First-principles data

The (0 1 0) face of Ta-W-Mo compound Ta2WMo2 [Fmmm] (film 6.8 angstroms in thickness) was studied in DFT-PBEsol, where its electronic density of states near the Fermi level (within about 0.2 eV) equals 0.967 states/eV per atom.
Within DFT-r2SCAN, the (1 1 0) face of MnFeB8 (manganese iron boride) [P2/m] (film 5.0 angstroms in thickness) is found to have an electronic density of states near the Fermi level (within about 0.2 eV) of 0.142 states/eV per atom, a spin polarization around the Fermi energy of 3.29 % and a maximum site-projected spin moment of 0.880 μB.
Within DFT (LDA), B1 InN (remark: doubtful) is found to have an electronic density of states near the Fermi level (within about 0.2 eV) of 0.031 states/eV per atom.
PdNiSi2 (palladium nickel silicide) [Pmn2_1] was studied in DFT-PBEsol, where its electronic density of states near the Fermi level (within about 0.2 eV) equals 0.248 states/eV per atom, its shear modulus (VRH average) equals 72.78 GPa and its VRH-averaged elastic modulus E equals 191.9 GPa.
Within DFT-PBEsol, the (11-20) face of Ti-Ni-Al compound TiNi3Al2 [P-3m1] (film 6.1 angstroms in thickness) is found to have an electronic density of states near the Fermi level (within about 0.2 eV) of 0.634 states/eV per atom.
The (101) surface of Nb2WMo2 [I4/mmm] (9.4 Å film) was studied in DFT-PBE, where its electronic density of states near the Fermi level (within about 0.2 eV) equals 1.009 states/eV per atom.
AgCuNiSn [Pmn21] was studied in DFT-r2SCAN, where its electronic density of states near the Fermi level (within about 0.2 eV) equals 0.418 states/eV per atom.
ZnGePAs(11-20) surface [R3m] (film 5.9 angstroms in thickness) was studied in DFT-PBEsol, where its electronic density of states near the Fermi level (within about 0.2 eV) equals 0.293 states/eV per atom.
Within DFT-r2SCAN, ordered TiSi0.5Ge0.5(0 1 0) surface [C2/m] (film 7.3 angstroms in thickness) is found to have an electronic density of states near the Fermi level (within about 0.2 eV) of 0.764 states/eV per atom.
Within DFT-PBEsol, FeB-type TiSi(0 0 1) surface (film 7.4 angstroms in thickness) is found to have an electronic density of states near the Fermi level (within about 0.2 eV) of 0.990 states/eV per atom.
In the lab, VPt3 (phase not stated) shows an ordered moment of 1 μB (for V, 1.7 K, atomically ordered). VPt3 [Pm-3m] was studied in DFT-r2SCAN, where its electronic density of states near the Fermi level (within about 0.2 eV) equals 0.929 states/eV per atom, its spin polarization around the Fermi energy equals 61.99 % and its maximum site-projected spin moment equals 1.665 μB.
Within DFT-PBE, a thin film exposing the (11-20) face of Pt-Cu compound PtCu (parent-cubic {110} orientation, thickness of about 10 Å, with replacement of the outermost copper by cobalt) (remark: doubtful) is found to have an electronic density of states near the Fermi level (within about 0.2 eV) of 1.015 states/eV per atom.
Within DFT (LDA), the (1 0 0) face of NaFeAs (sodium iron arsenide) [P4/nmm] (film 3.9 angstroms in thickness) (remark: doubtful) is found to have an electronic density of states near the Fermi level (within about 0.2 eV) of 1.276 states/eV per atom.
Within DFT-PBE, ordered Ta0.5Nb0.5As0.5P0.5 [Imm2] is found to have an electronic density of states near the Fermi level (within about 0.2 eV) of 0.170 states/eV per atom and a Fermi velocity averaged over the Fermi surface of 3.362 10⁵ m/s.
ordered Hf0.5Zr0.5C(0 1 0) surface [Pmmn] (film 4.6 angstroms in thickness) was studied in DFT-PBE, where its electronic density of states near the Fermi level (within about 0.2 eV) equals 0.115 states/eV per atom.
Within DFT-r2SCAN, a thin film exposing the (100) face of ordered Zr0.5Ti0.5Si (thickness: approx. 8 Å, indexing: ordered cell, substitution: V for outermost Ti) is found to have an electronic density of states near the Fermi level (within about 0.2 eV) of 0.490 states/eV per atom, a spin polarization around the Fermi energy of 5.16 % and a maximum site-projected spin moment of 1.891 μB.